First-principles data

DFT (r2SCAN) predicts that the (100) surface of BaMgAuGa2 [Imm2] (6.7 Å film) (remark: doubtful) has a density of states within about 0.2 eV of the Fermi level of 0.565 states/eV per atom. DFT (LDA) predicts that a TiNb2Mo6(010) slab [No. 2] (13.3-Å-thick slab) has a density of states within about 0.2 eV of the Fermi level of 0.830 states/eV per atom.